Computed values

DFT-r2SCAN predicts that Li3Ru3PdO8 (R-3m, rhombohedral) (on the lattice of Li3Fe3PdO8) has an avg. NN distance rNN of 2.051 Å and a mean distance between the ruthenium site and the 6 closest atoms of 2.065 Å.